First-principles data

Task: estimate the DFT-PBE result for ordered Sc0.25In0.75N (Pm-3m, #221) (-4.5% biaxial strain in the (001) plane).
Answer: E_strain 54.51 meV per atom and direction-averaged in-plane stress σip (positive for tension) -16.98 GPa

Q: What does AM05 give for PbCdSeTe (R3m, #160) (-1.6% uniaxial strain along [0001])?
A: The E_strain is 0.950 meV per atom and the σ (uniaxial, tension positive) is -0.679 GPa.

Task: estimate the DFT (r2SCAN) result for 4H-ZnS (P63mc, #186) (+3% biaxial strain in the (0001) plane, other dimensions held) (remark: doubtful).
Answer: E_strain 19.17 meV per atom

Task: estimate the DFT (r2SCAN) result for BaSr2Sn3O9 (P4/mmm, #123) (+2.4% uniaxial strain along [110], other dimensions held).
Answer: E_strain 6.517 meV per atom and σ (uniaxial, tension positive) 6.668 GPa

Q: What does PBE+D3(BJ) give for MgI2 (R-3m, #166) (-2.4% biaxial strain in the (0001) plane, other dimensions held)?
A: The E_strain is 8.504 meV per atom and the direction-averaged in-plane stress σip (positive for tension) is -1.716 GPa.

Task: estimate the rigid-ion Morse (force field) result for SnGeSi2O8 (Immm) (+1% uniaxial strain along [100]).
Answer: E_strain 1.015 meV per atom and σ (uniaxial, tension positive) 3.388 GPa

Task: estimate the PET-OMat-S (machine-learned potential) result for half-Heusler TaFeSb (F-43m, #216) (+1% biaxial strain in the (001) plane, other dimensions held).
Answer: E_strain 4.606 meV per atom and direction-averaged in-plane stress σip (positive for tension) 4.119 GPa

Q: What does DFT-PBEsol give for NaCl-type InTe (-3% uniaxial strain along [001]) (remark: doubtful)?
A: The E_strain is 9.852 meV per atom.

Q: What does DFT-PBE give for PbGe3Se4 (Cm, #8) (+2% biaxial strain in the (010) plane)?
A: The E_strain is 2.367 meV per atom and the direction-averaged in-plane stress σip (positive for tension) is 0.501 GPa.

Task: estimate the Stillinger-Weber (force field) result for ordered Cd0.5Zn0.5S0.5Se0.5 (P3m1, #156) (-1% biaxial strain in the (0001) plane).
Answer: E_strain 2.019 meV per atom and direction-averaged in-plane stress σip (positive for tension) -1.363 GPa

Task: estimate the SevenNet-l3i5 (machine-learned potential) result for MnGe4Se2Te3 (I4mm, #107) (+1% uniaxial strain along [001]).
Answer: E_strain 0.357 meV per atom and σ (uniaxial, tension positive) 0.447 GPa

Task: estimate the DFT-PBEsol result for YInF6 (P4/mmm, #123) (+1.5% biaxial strain in the (110) plane, other dimensions held).
Answer: E_strain 4.855 meV per atom and direction-averaged in-plane stress σip (positive for tension) 2.618 GPa

Task: estimate the AM05 result for ordered Mg0.5Zn0.5O (R-3m, #166) (-3% uniaxial strain along [0001], other dimensions held).
Answer: E_strain 9.541 meV per atom and σ (uniaxial, tension positive) -9.613 GPa

Task: estimate the PET-OMat-S+D3(BJ) (machine-learned potential) result for VCoSi (F-43m, #216) (+3% uniaxial strain along [001], other dimensions held).
Answer: E_strain 10.98 meV per atom and σ (uniaxial, tension positive) 9.028 GPa

Q: What does CHGNet 0.3.0 (machine-learned potential) give for hexagonal close-packed Ni (-2.4% biaxial strain in the (11-20) plane, other dimensions held)?
A: The E_strain is 22.54 meV per atom and the direction-averaged in-plane stress σip (positive for tension) is -14.33 GPa.

Q: What does PET-MAD-S 1.6 (machine-learned potential) give for chalcopyrite CuInTe2 (+0.75% biaxial strain in the (110) plane)?
A: The E_strain is 1.014 meV per atom and the direction-averaged in-plane stress σip (positive for tension) is 0.666 GPa.

Q: What does DFT-PBE give for rock salt AgCl (+2.25% shear strain between [110] and [001])?
A: The E_strain is 0.222 meV per atom and the shearing stress (τ) is 0.141 GPa.

Task: estimate the EAM (force field) result for C15b ZrNi5 (+2.4% biaxial strain in the (111) plane, other dimensions held).
Answer: E_strain 14.91 meV per atom and direction-averaged in-plane stress σip (positive for tension) 7.773 GPa

Q: What does DFT-PBEsol give for CdTi2SnO6 (R3, #146) (+5.4% shear strain between [0001] and [11-20])?
A: The E_strain is 3.520 meV per atom and the shearing stress (τ) is 1.646 GPa.

Task: estimate the SevenNet-l3i5 (machine-learned potential) result for Pd2NiGe2Si (P-4m2, #115) (-3.6% biaxial strain in the (001) plane, other dimensions held).
Answer: E_strain 46.21 meV per atom and direction-averaged in-plane stress σip (positive for tension) -14.85 GPa

Q: What does MACE-MPA-0 (machine-learned potential) give for Nb2MoN3 (P-6m2) (-3% uniaxial strain along [1-100])?
A: The E_strain is 12.16 meV per atom and the σ (uniaxial, tension positive) is -12.63 GPa.

Task: estimate the MACE-MPA-0 (machine-learned potential) result for Mo3FeN4 (P2/m, #10) (+1.5% uniaxial strain along [010]).
Answer: E_strain 2.735 meV per atom and σ (uniaxial, tension positive) 5.952 GPa

Q: What does DFT-PBE give for HfZr2NbO8 (Pmm2, #25) (+3% uniaxial strain along [100])?
A: The E_strain is 6.825 meV per atom and the σ (uniaxial, tension positive) is 6.490 GPa.

Task: estimate the DFT-PBE result for cubic perovskite BaZrO3 (-1.5% biaxial strain in the (001) plane).
Answer: E_strain 7.627 meV per atom and direction-averaged in-plane stress σip (positive for tension) -5.304 GPa

Q: What does PBE+D3 give for cubic AlP (+0.75% shear strain between [110] and [001]) (remark: doubtful: it includes the strain energy of another functional's geometry)?
A: The E_strain is 0.228 meV per atom.

Task: estimate the PET-OMat-S (machine-learned potential) result for MgMnZnN3 (Cc, #9) (+1.2% biaxial strain in the (100) plane).
Answer: E_strain 2.446 meV per atom and direction-averaged in-plane stress σip (positive for tension) 2.757 GPa

Q: What does PBE+U give for cubic BaTiO3 (+4.5% uniaxial strain along [001])?
A: The E_strain is 16.26 meV per atom and the σ (uniaxial, tension positive) is 8.474 GPa.

Q: What does PET-OMat-S (machine-learned potential) give for WTi3C4 (R-3m) (+2% biaxial strain in the (0001) plane)?
A: The E_strain is 13.96 meV per atom and the direction-averaged in-plane stress σip (positive for tension) is 10.71 GPa.

Task: estimate the DFT-PBEsol result for LiLaW2O8 (I-4, #82) (-1% biaxial strain in the (001) plane).
Answer: E_strain 1.566 meV per atom and direction-averaged in-plane stress σip (positive for tension) -1.654 GPa

Q: What does PBE+D3(BJ) give for Bi2Sb4Se2Te7 (Cm, #8) (+3% biaxial strain in the (100) plane, other dimensions held)?
A: The E_strain is 14.05 meV per atom and the direction-averaged in-plane stress σip (positive for tension) is 2.100 GPa.

Q: What does PET-OMAD-S (machine-learned potential) give for CoTiSn (P63/mmc, #194) (+1.5% biaxial strain in the (10-10) plane)?
A: The E_strain is 3.431 meV per atom and the direction-averaged in-plane stress σip (positive for tension) is 2.260 GPa.

Task: estimate the DFT-PBE result for Ta5N6 (P63/mcm, #193) (+1.6% uniaxial strain along [11-20], other dimensions held).
Answer: E_strain 4.387 meV per atom and σ (uniaxial, tension positive) 7.980 GPa